MgCdSn₂P₂As₂ (P1); DFT-r2SCAN; cell volume per atom 26.6 Å³/atom